Simulation summary

formula & space group & case & theory & remark & result \\
\hline
tungstenite (tungsten disulfide) & No. 194 & complex of a H interstitial and a Mo substitutional on W ($\mathrm{H_{i}}$–$\mathrm{Mo_{W}}$), 2H stacking, cell parameters taken from experiment, defect charge -1 & DFT (r2SCAN) & such values missed their lab check, which had only other elements & initial-state S 2p core-level shift ΔE$_{B}$ with respect to the perfect crystal for the atom at 0.6 Å from the defect centre -0.18 eV; W 4f binding-energy shift from the defect-free crystal in the initial-state approximation (average of 2 atoms 2.3 Å from the defect center) -0.49 eV; initial-state S 2p core-level shift ΔE$_{B}$ with respect to the perfect crystal for the atom at 2.8 Å from the defect centre -0.52 eV; S 2p binding-energy shift from the defect-free crystal in the initial-state approximation (average of 2 atoms 2.9 Å from the defect center) -0.54 eV; S 2p binding-energy shift from the defect-free crystal in the initial-state approximation (average of 2 atoms 3.4 Å from the defect center) -0.33 eV; S 2p binding-energy shift from the defect-free crystal in the initial-state approximation (average of 2 atoms 3.9 Å from the defect center) -0.18 eV \\
2H-molybdenum disulphide & - & complex of a H interstitial and a Se substitutional on S ($\mathrm{H_{i}}$–$\mathrm{Se_{S}}$), 2H stacking, cell parameters taken from experiment, defect charge +1 & DFT (r2SCAN) & such values missed their lab check, which had only other elements & initial-state S 2p core-level shift ΔE$_{B}$ with respect to the perfect crystal for the atom at 0.9 Å from the defect centre 1.87 eV; Mo 3d binding-energy shift from the defect-free crystal in the initial-state approximation (average of 3 atoms 2.0 Å from the defect center) 0.38 eV; S 2p binding-energy shift from the defect-free crystal in the initial-state approximation (average of 2 atoms 3.3 Å from the defect center) 0.37 eV; S 2p binding-energy shift from the defect-free crystal in the initial-state approximation (average of 2 atoms 3.4 Å from the defect center) 0.37 eV; S 2p binding-energy shift from the defect-free crystal in the initial-state approximation (average of 6 atoms 3.8 Å from the defect center) 0.36 eV; S 2p binding-energy shift from the defect-free crystal in the initial-state approximation (average of 3 atoms 4.5 Å from the defect center) 0.26 eV \\
zinc-blende ZnS & No. 216 & complex of an Al substitutional on Zn and an Al substitutional on Zn ($\mathrm{Al_{Zn}}$–$\mathrm{Al_{Zn}}$), charge state 0 & DFT (r2SCAN) & such values missed their lab check, which had only other elements & initial-state S 2p core-level shift ΔE$_{B}$ with respect to the perfect crystal for the atom at 2.0 Å from the defect centre -0.16 eV; S 2p binding-energy shift from the defect-free crystal in the initial-state approximation (average of 4 atoms 3.0 Å from the defect center) 0.08 eV; Zn 2p binding-energy shift from the defect-free crystal in the initial-state approximation (average of 2 atoms 3.0 Å from the defect center) -0.05 eV; initial-state S 2p core-level shift ΔE$_{B}$ with respect to the perfect crystal for the atom at 3.7 Å from the defect centre 0.00 eV; initial-state S 2p core-level binding-energy shift relative to the perfect crystal (single atom 3.9 Å from the defect center, lower value of the 2 inequivalent sites at that distance) -0.17 eV; initial-state S 2p core-level binding energy shift relative to the pristine crystal for an atom 3.9 Å from the defect center (higher value of 2 inequivalent site types at that distance) -0.10 eV \\